TaNbTiCN2 (P1), 2 + 2 superlattice
functional: DFT (r2SCAN)
density of states within about 0.4 eV of the Fermi level: 0.406 states/eV per atom

4H-silver (#194)
functional: DFT (r2SCAN)
density of states within about 0.4 eV of the Fermi level: 0.261 states/eV per atom

tetragonal HfNbZrCN2 (#123), SL with (m, n) = (1, 1)
functional: DFT-LDA
density of states within about 0.4 eV of the Fermi level: 0.335 states/eV per atom

tetragonal CuCo (#129), SL with (m, n) = (2, 2)
functional: LDA (VWN)
density of states within about 0.4 eV of the Fermi level: 0.943 states/eV per atom
spin polarisation near the Fermi level: -51.78 %
largest spin moment on one atom: 1.509 μB

MoWN2 (P-3m1), 1 + 1 superlattice
functional: DFT (PBE)
density of states within about 0.4 eV of the Fermi level: 0.461 states/eV per atom
shear modulus (Hill average): 232.2 GPa
Young's modulus (Hill average): 574.5 GPa
highest zone-centre vibration of the computed cell: 597.8 cm⁻¹

SrGaSi (Pmma), 1 + 1 superlattice
functional: DFT (PBEsol)
density of states within about 0.4 eV of the Fermi level: 0.417 states/eV per atom

trigonal NbTiC (#156)
functional: DFT (PBE)
density of states within about 0.4 eV of the Fermi level: 0.803 states/eV per atom

TiVSi2 (Immm)
functional: DFT (PBEsol)
density of states within about 0.4 eV of the Fermi level: 0.650 states/eV per atom